Calculated properties

When La5Tl2 (Pnma) is calculated with r²SCAN, the largest atomic moment is 0.10 μB, the magnetisation is 0.02 T, the size of the spin polarisation at Fermi level is 4 % and the lead of parallel spins over the best other order is 6 meV per magnetic atom.